1. Zr diffusion in bulk Ru: PBEsol (remark: the same calculation in r2SCAN missed its lab check) total activation energy for diffusion 5.02 eV
2. Cl diffusion in bulk Rh: r²SCAN (remark: this method missed its lab check) total activation energy for diffusion 2.73 eV
3. F diffusion along the Σ17 (530)[001] symmetric tilt grain boundary in bcc Mo: r²SCAN (remark: this method missed its lab check) total activation energy for diffusion along [001] 0.80 eV, total activation energy for diffusion along [35̄0] 1.46 eV, change in diffusion activation energy from bulk to boundary (direction of lowest activation energy) 0.23 eV, Qgb,min − Q_bulk + E_seg -2.14 eV
4. Al diffusion along the Σ13 (320)[001] symmetric tilt grain boundary in fcc Cu: r²SCAN (remark: this method missed its lab check) total activation energy for diffusion along [001] 0.97 eV, total activation energy for diffusion along [23̄0] 1.57 eV, change in diffusion activation energy from bulk to boundary (direction of lowest activation energy) -0.92 eV, Qgb,min − Q_bulk + E_seg -1.12 eV
5. grain boundary diffusion of Ti along the Σ5 (210)[001] symmetric tilt grain boundary in fcc Ir: RPBE (remark: the same calculation in r2SCAN missed its lab check) total activation energy for diffusion along [001] 2.72 eV, total activation energy for diffusion along [12̄0] 2.88 eV, change in diffusion activation energy from bulk to boundary (direction of lowest activation energy) -1.43 eV, Qgb,min − Q_bulk + E_seg -1.54 eV
6. Ti diffusion along the Σ9 (221)[1-10] symmetric tilt grain boundary in fcc Al: PBEsol (remark: the same calculation in r2SCAN missed its lab check) total activation energy for diffusion along [11̄0] 1.24 eV, total activation energy for diffusion along [114̄] 1.47 eV, change in diffusion activation energy from bulk to boundary (direction of lowest activation energy) -1.02 eV, Qgb,min − Q_bulk + E_seg -0.93 eV